Simulation summary

At the GW (G₀W₀@r²SCAN) level, Li$_{2}$NbOF$_{5}$ (Cm, No. 8) shows a calculated band gap of 8.01 eV.
According to r2SCAN meta-GGA, LiPt2Cd5 (R-3m) has a net moment of 0.00 μB/atom.
According to r2SCAN meta-GGA, intermetallic AcNi$_{2}$Bi$_{2}$ (P4/nmm, No. 129) has an energy of formation of -0.42 eV/atom.
At the r2SCAN meta-GGA level, BaAg2CuTe3 (P21/m) shows an energy of formation of -0.62 eV/atom.
At the r²SCAN+rVV10 level, barium strontium bismuth nitride (Ba$_{2}$SrBiN) (Amm2, No. 38) shows a volume of 31.8 Å³/atom.
At the DFT (PBEsol) level, intermetallic LuGa$_{2}$ (P6/mmm, No. 191) shows an energy of formation of -0.60 eV/atom.
At the HSE06 with spin-orbit coupling level, Ga$_{2}$Te$_{11}$(NH$_{2}$)$_{2}$ (P1, No. 1) shows a band gap with spin-orbit coupling in HSE06 of 1.05 eV, a spin splitting at the valence edge in HSE06 of 106 meV, a spin splitting at the conduction edge in HSE06 of 129 meV, a valley splitting of the valence edge in HSE06 of 106 meV and an excess of the least direct gap over the band gap with spin-orbit coupling in HSE06 of 0.28 eV.
At the r2SCAN meta-GGA level, AgInGeS4 (I-4, No. 82) shows a calculated least direct gap of 1.97 eV.
According to r2SCAN meta-GGA, intermetallic BaMg$_{2}$Al$_{2}$ (I4/mmm, No. 139) has a share of sunlight that a flat surface absorbs of 42 %, a plasmonic quality −ε1/ε2 at 555 nm of 0.31, a reflectance at 555 nm of 53 %, a transmittance of daylight through a film 10 nm thick of 31 %, a contrast of the reflectance between polarisations at 555 nm of 4 points and a ratio of the second-greatest to the greatest of the three principal plasma energies of 0.78.
According to r2SCAN meta-GGA, LiBe3AlS5 (P21) has a net moment of 0.00 μB/atom.
According to r2SCAN meta-GGA, Li6NiZn2Ge3 (Imm2) has a density of 4.64 g/cm³, an energy above competing phases of 18 meV/atom, a cohesive energy of 2.76 eV/atom and a states at Fermi level of 0.24 per eV per atom.
At the r2SCAN meta-GGA level, rubidium zirconium oxide (Rb$_{2}$ZrO$_{3}$) (Cmc2$_{1}$, No. 36) shows a mean electron mass of 0.48 m_e.